2H-MoS2, H_{i}-O_{S} associate, 2H, expt. lattice, +1 charge state
functional: DFT (r2SCAN)
remark: such values missed their lab check, which had only other elements
Mo 3d binding-energy shift from the defect-free crystal in the initial-state approximation (average of 3 atoms 2.5 Å from the defect center): 0.67 eV
S 2p binding-energy shift from the defect-free crystal in the initial-state approximation (average of 6 atoms 3.1 Å from the defect center): 0.38 eV
defect-induced change in the 2p binding energy of one sulfur atom 3.2 Å from the center of the defect (initial-state model, relative to the perfect crystal): 0.42 eV
S 2p binding-energy shift from the defect-free crystal in the initial-state approximation (average of 3 atoms 3.5 Å from the defect center): 0.21 eV
defect-induced change in the 3d binding energy of one molybdenum atom 4.0 Å from the center of the defect (initial-state model, relative to the perfect crystal): 0.35 eV
S 2p binding-energy shift from the defect-free crystal in the initial-state approximation (average of 5 atoms 4.5 Å from the defect center): 0.43 eV